RPBE//rev-vdW-DF2 gives dissociation of adsorbed SiH2N(CH3)2 into SiHN(CH3)2* and H* on Si-terminated t-MoSi2(112) (tetragonal) an activation barrier from the adsorbed reactant of 0.62 eV.
r2SCAN+rVV10//rev-vdW-DF2 gives the reaction RuO(acac)* → Ru(acac)* + O* on Ru(0001) (acac: acetylacetonate) (remark: the same calculation in rev-vdW-DF2 missed its lab check) an activation barrier from the adsorbed reactant of 0.63 eV.
rev-vdW-DF2 gives the decomposition of surface-bound HCOOH to surface-bound CHOH and O on Rh(111) with 3.0 coadsorbed CH2CHCH2 per nm² (A = 1.01 nm²) (remark: this method missed its lab check on clean surfaces' barriers) an activation barrier from the adsorbed reactant of 0.84 eV, a reverse activation barrier from the separately adsorbed products of 0.75 eV, an energy of the transition state relative to the gas-phase reactant of 0.31 eV and an energy of the transition state less that on the clean surface, both relative to the gas of 0.01 eV.
RPBE//rev-vdW-DF2 predicts that decomposition of adsorbed Mo(PF2)(PF3)2 to adsorbed Mo(PF2)(PF3) and adsorbed PF3 on the Mo(110) surface (remark: further bonds break past the saddle) has an activation barrier from the adsorbed reactant of 0.54 eV.